Calculated properties

## perovskite SrTiO$_3$ with 3 Ti replaced by Zr in a supercell of 8 formula units, single quasirandom atomic arrangement, relaxed to σ$_{ij}$ = 0
LDA results
remark: not checked against measurements
energy relative to 0.625 perovskite SrTiO3 + 0.375 perovskite SrZrO3: 82.3 meV per formula unit